With RPBE, we obtain for the C interstitial at the (131) twin boundary of C54-type TiSi2 (one solute atom per 0.73 nm², with a the shortest axis and c the longest) (remark: not checked against measurements) a Rice-Wang strengthening energy per solute atom (positive = strengthening, negative = embrittling), solute left at its as-cleaved site of -0.03 eV.

With unimolecular rate theory on r2SCAN-D4//PBE0-D3(BJ), we obtain for gaseous Ru(PF3)5 (10 Pa in 100 Pa of N2) (remark: the same calculation in ωB97M-V missed its lab check on main-group rates) a log10 of the upper-bound overall first-order rate of one-step unimolecular decomposition in s⁻¹ at 100 °C of -6.2, a log10 of the upper-bound overall first-order rate of one-step unimolecular decomposition in s⁻¹ at 200 °C of -0.7, a log10 of the upper-bound overall first-order rate of one-step unimolecular decomposition in s⁻¹ at 300 °C of 2.9, a log10 of the upper-bound overall first-order rate of one-step unimolecular decomposition in s⁻¹ at 400 °C of 5.3 and a temperature at which the upper bound on the total single-step unimolecular decomposition rate constant reaches 0.01 s⁻¹ of 170 °C.

Calculations on an O atom (neighbours Ga at 1.91 Å (which has 3 O), Zn at 2.02 Å (4 O), Zn at 2.07 Å (4 O), Zn at 2.08 Å (4 O); 2.74 Å from the defect) at an O vacancy (charge 0; the missing O was bonded to 2 Ga and 1 Zn; nearest metals Ga at 1.4 Å, Ga at 1.5 Å, Zn at 2.8 Å, In at 2.9 Å and In at 3.4 Å) in amorphous InGaZnO4 (1 eV broadening, energy scale calibrated to ZnO's measured peak) with r2SCAN with a full core hole (remark: such values missed their lab check; a learned potential made the glass; includes a lasting rearrangement of the glass) yield an oxygen K-edge XAS onset (0.25 Mb cross-section threshold) of 532.07 eV, a spectral centroid Ec of the oxygen K-edge absorption in the range 528 to 548 eV of 538.53 eV, a location of the 1st of 3 maxima in the O K-edge absorption cross-section of 534.1 eV, an O K-edge NEXAFS peak energy (2nd peak out of 3) of 537.4 eV and an energy of the 3rd of 3 peaks in the O K-edge XAS spectrum of 546.2 eV.

Calculations on the reaction Ru(chd)(CO)3 → Ru(chd)(CO)2* + CO (neutral ligand's displacement; chd = 1,3-cyclohexadiene) on hydroxyl-terminated α-Al2O3(0001), 15.3 bridging OH per nm² (1.37 nm² cell) with transition-state theory on rev-vdW-DF2//r2SCAN+rVV10 (remark: not checked against measurements; a higher saddle may lie on the way; a lower path may exist; the saddle may be that of another motion) yield a log10 of the rate constant in s⁻¹ from the adsorbed state at 100 °C of -13.0, a log10 of the rate constant in s⁻¹ from the adsorbed state at 200 °C of -7.3, a log10 of the rate constant in s⁻¹ from the adsorbed state at 300 °C of -3.7 and a log10 of the rate constant in s⁻¹ from the adsorbed state at 400 °C of -1.1.

With DFT (r2SCAN), we obtain for the H-vacancy pair (H_i–Vac_C) in 4H-carborundum [P63mc] (4H polytype, charge -1, C1 symmetry, local vibrational mode: the highest of 2, an asymmetric Si-H-Si stretch) (remark: rough, as the stretch pulls hard on its neighbours) a change in harmonic wavenumber upon deuteration at the defect's H site of -469.4 cm-1 and a harmonic isotopic frequency ratio ω_H/ωD (D substituted for the H atom of the defect) of 1.389.

Calculations on an O atom (bonded to 2 Ga and 1 Zn at 1.82 to 1.96 Å) in amorphous ternary oxide containing gallium and zinc in a mole ratio of 1 to 1 (defect-free, quenched sample 2) with LAK on r2SCAN geometries (remark: such values missed their lab check; a learned potential made the glass) yield an oxygen-17 quadrupolar coupling C_Q of 4.62 MHz.

Calculations on a Zn atom (neighbours O at 2.06, 2.06, 2.07, 2.11 and 2.12 Å; H at 2.13 Å; nearest metal Zn at 2.77 Å; 2.13 Å from the defect) at interstitial H (charge 0; as H on metal; nearest metals Zn at 1.7 Å, Zn at 2.1 Å, Zn at 2.8 Å, Zn at 3.0 Å and Zn at 3.1 Å) in amorphous ternary oxide containing indium and zinc in a mole ratio of 1 to 3 with LAK on r2SCAN geometries (remark: a learned potential made the glass; the structure isn't a minimum in HSE06; this form is never the stable one in HSE06) yield a site-projected s spin magnetisation (PAW sphere) of -0.004 electrons, a p contribution to the atom's net spin in its projector augmented-wave (PAW) sphere of -0.003 electrons and a d-projected spin population within the atomic PAW sphere of 0.014 electrons.

With r2SCAN ΔSCF, we obtain for an O atom (of a hydroxyl; neighbours Zn at 2.01 Å (which has 4 O), Zn at 2.03 Å (4 O), Zn at 2.10 Å (4 O); H at 0.977 Å; 0.98 Å from the defect) at interstitial H (charge -1; as a hydroxyl; nearest metals In at 2.3 Å, Zn at 2.4 Å, Zn at 2.5 Å, Zn at 2.5 Å and Zn at 2.6 Å) in amorphous In-Zn oxide (In:Zn = 1:5) (remark: a learned potential made the glass; metals trap two of the electrons, and in HSE06 such forms are almost never as stable as charge +1; without the cell's charged background, about 0.2 eV higher per unit of positive charge) an O 1s core-level binding energy shift relative to the O average in the defect-free film of 1.47 eV.

With hybrid DFT (HSE06), we obtain for a Si dangling bond (backed by three Si) near the interface of Al2O3 on Si(001) (0.5 Å into the Si from interface 2, the lower (001) face of Si against Al2O3, total charge 0, reaction: Si-H → bare Si + H in a nearby bond) (remark: one path at one site in one model; this method missed its lab check) an ETS − EIS of 2.44 eV, an energy of the transition state relative to the final state of 0.74 eV and an energy difference between final and initial states, E_f − Ei of 1.70 eV.

With B3LYP-D4/C-PCM with no outer waters, we obtain for [Ga(CH3S)(H2O)5]²⁺(aq) (octahedral, singlet, ligand bound by 1 thiol S; ligand, in any protonation state: methanethiolate) a maximum harmonic frequency ω_max of 3798 cm-1.

Calculations on polar orthorhombic (Pca21) HfO2 with Ce on 12.5% of the cation sites (stress-free, one quasi-random Hf28Ce4O64 cell) with DFT (r2SCAN) (remark: not checked against measurements) yield a K_VRH of 213 GPa and a Hill shear modulus, GH of 106 GPa.

With optB88-vdW//rev-vdW-DF2, we obtain for Cp adsorbed on Si-terminated CoSi2(111) (remark: the same calculation in rev-vdW-DF2 missed its lab check) a formation energy with CH4(g) and H2(g) as reference states of 5.47 eV.

Calculations on the etch step *RhF + *F → RhF2(g) (the Rh is an adatom, and takes F from the terrace) on Rh(111) with 9.1 F per nm² on its terrace (0.99 nm² cell) with r2SCAN+rVV10 (remark: not checked against measurements; another form of the site takes a further ligand with no barrier; r2SCAN+rVV10's magnetism here may be an artefact) yield an E_act of 0.03 eV and an ETS − E_products(ads) of 1.11 eV.

With RPBE on rescaled r2SCAN geometries, we obtain for an interstitial F atom (F_i) in hexagonal TaN (tantalum mononitride) [P-6m2] (most stable site, F next to 3 Ta and 6 N, F taken from F2 gas) (remark: not checked against measurements) an E_sol (no ZPE) of 1.53 eV and a ZPE-corrected solution energy (ZPE from r2SCAN) of 1.62 eV.

Calculations on a Ga atom (neighbours O at 1.84, 1.85 and 1.88 Å; H at 1.54 Å; nearest metal Ga at 3.02 Å; 1.54 Å from the defect) at interstitial H (charge -1; as H on metal; nearest metals Ga at 1.5 Å, Zn at 2.5 Å, In at 2.5 Å, Ga at 3.0 Å and Zn at 3.4 Å) in a-InGaZnO (In:Ga:Zn = 1:3:2) with HSE06 ΔSCF on r2SCAN geometries (remark: not checked against measurements; a learned potential made the glass; usually not the lowest form at this charge; without the cell's charged background, about 0.2 eV higher per unit of positive charge) yield a Ga 2p core-level binding energy shift relative to the Ga average in the defect-free film of -0.78 eV.

Calculations on NH2_S defect in free-standing single-layer 2H-WS2 with rev-vdW-DF2 (remark: a lower bound, as the guest's own compounds aren't counted; not checked against measurements) yield a formation energy of the neutral defect under W-rich conditions, with N from N2 gas and H from H2 gas of 0.46 eV and a formation energy of the neutral defect under S-rich conditions, with N from N2 gas and H from H2 gas of 1.71 eV.